tetragonal ZrSnSe2S2 (space group P-4, no. 81), at 1.5 GPa | HSE06@PBE | theoretical smallest direct gap: 2.003 eV